Compound & Space group & Case & Theory & Remark & Result \\
\hline
TaS2 & - & atomically thin sheet & PBEsol & - & work function 6.09 eV \\
SnNb3S8 & Imm2 & - & r²SCAN+D3(BJ)-ATM & doubtful & DOS within ~0.4 eV of EF 0.516 states/eV per atom \\